| Compound | Symmetry | Case | Method | Remark | Result |
|---|---|---|---|---|---|
| Co₃IrMo₄ | Pmm2 | - | DFT (LDA) | - | density of states N(E) averaged over approximately E_F ± 0.2 eV 0.945 states/eV per atom |
| AuIn₂Ni₂ | P3m1 | - | DFT (LDA) | - | density of states N(E) averaged over approximately E_F ± 0.2 eV 0.513 states/eV per atom |
| B₃V₂Zr₂ | C2/m | +2% equibiaxial strain in (010) | OFR2 | - | density of states N(E) averaged over approximately E_F ± 0.2 eV 0.692 states/eV per atom |
| Ca₂Ir₄LiSi₃ | P4̄m2 | - | DFT-PBEsol | - | density of states N(E) averaged over approximately E_F ± 0.2 eV 0.342 states/eV per atom; G_Hill 58.77 GPa; Hill-averaged Young's modulus 155.9 GPa; elastic constant C11 231.7 GPa; elastic constant C12 102.0 GPa; elastic constant C13 118.2 GPa |
| Fe₃Ir | P4/mmm | +1.2% equibiaxial strain in (001) | TM | - | density of states N(E) averaged over approximately E_F ± 0.2 eV 0.595 states/eV per atom; ⟨v_F⟩ 3.539 10⁵ m/s; electron spin polarization in an energy window around E_F -10.42 %; maximum local spin moment 2.767 Bohr magnetons; elastic strain energy 2.905 meV per atom; mean in-plane stress (negative in compression) 3.268 GPa |
| Ta3Ni4 | I4/mmm | - | DFT-PBEsol | - | density of states N(E) averaged over approximately E_F ± 0.2 eV 0.501 states/eV per atom |
| Au₂CdTe₂ | P2₁/m | - | DFT (LDA) | - | density of states N(E) averaged over approximately E_F ± 0.2 eV 0.394 states/eV per atom |
| CuHfRu₂ | P4/mmm | under 4 GPa | AM05 | - | density of states N(E) averaged over approximately E_F ± 0.2 eV 1.145 states/eV per atom; ⟨v_F⟩ 3.304 10⁵ m/s |
| CGe₄Sn | Cm | - | hybrid DFT (HSE06) | - | density of states N(E) averaged over approximately E_F ± 0.2 eV 0.061 states/eV per atom |
| CuNiRh₄ | P3m1 | - | DFT-PBEsol | - | density of states N(E) averaged over approximately E_F ± 0.2 eV 1.502 states/eV per atom; electron spin polarization in an energy window around E_F -8.29 %; maximum local spin moment 0.734 Bohr magnetons |
| CaCu2Ga | R-3m | - | DFT-PBEsol | - | density of states N(E) averaged over approximately E_F ± 0.2 eV 0.429 states/eV per atom; ⟨v_F⟩ 7.201 10⁵ m/s; G_Hill 33.57 GPa; Hill-averaged Young's modulus 85.44 GPa; elastic constant C11 168.3 GPa; elastic constant C12 58.31 GPa |
| La3RhCd3Sn2 | P-62m | - | PBEsol+SOC | - | density of states N(E) averaged over approximately E_F ± 0.2 eV 0.491 states/eV per atom |
| Ga₄MoTiV | I4̄m2 | - | DFT-PBEsol | - | density of states N(E) averaged over approximately E_F ± 0.2 eV 0.648 states/eV per atom |
| Mo₃SSe₃Te₂ | Cm | - | rev-vdW-DF2 | - | density of states N(E) averaged over approximately E_F ± 0.2 eV 0.559 states/eV per atom |
| ScAl2B6 | P6/mmm | - | vdW-DF-cx | - | density of states N(E) averaged over approximately E_F ± 0.2 eV 0.180 states/eV per atom |
| ordered Ta₀.₇₅Nb₀.₂₅ | Cmcm | - | hybrid DFT (HSE06) | - | density of states N(E) averaged over approximately E_F ± 0.2 eV 1.045 states/eV per atom |
| Rb2Al2PbSn | P4mm | +6.75% shear strain between [110] and [001] | rSCAN | doubtful | density of states N(E) averaged over approximately E_F ± 0.2 eV 0.150 states/eV per atom |
| Ca4AgAu2Bi | R-3m | - | DFT (r2SCAN) | - | density of states N(E) averaged over approximately E_F ± 0.2 eV 0.373 states/eV per atom |
| CoFe₂Pt₃ | P2/m | - | WC | - | density of states N(E) averaged over approximately E_F ± 0.2 eV 0.879 states/eV per atom; electron spin polarization in an energy window around E_F -56.43 %; maximum local spin moment 3.009 Bohr magnetons |
| MoReTe₆Ti | Cm | - | BEEF-vdW | - | density of states N(E) averaged over approximately E_F ± 0.2 eV 0.313 states/eV per atom |
| TaTi2W3Al2 | C2 | - | DFT (LDA) | - | density of states N(E) averaged over approximately E_F ± 0.2 eV 1.126 states/eV per atom |
| SnCdTeSe | P4/mmm | - | DFT-PBEsol | - | density of states N(E) averaged over approximately E_F ± 0.2 eV 0.184 states/eV per atom; ⟨v_F⟩ 7.568 10⁵ m/s |
| ruthenium triiodide | P6₃/mcm | - | rMS-RPBEl | - | density of states N(E) averaged over approximately E_F ± 0.2 eV 0.987 states/eV per atom |
| HfTiV2Si4 | Pmmm | - | DFT (LDA) | - | density of states N(E) averaged over approximately E_F ± 0.2 eV 0.680 states/eV per atom |